We ran rev-vdW-DF2 on the dissociation of adsorbed CHCHCHCHCCHCH into adsorbed CHCHCCHCHCHC and H on Rh(100) and found that its dTS(C-H), breaking bond is 1.49 angstrom, its modulus of the imaginary harmonic frequency of the transition structure on a rigid slab is 708 cm⁻¹, its net Bader charge of the adsorbate at the transition state is -0.73 e and its ΔZPE‡ (forward) is -0.18 eV.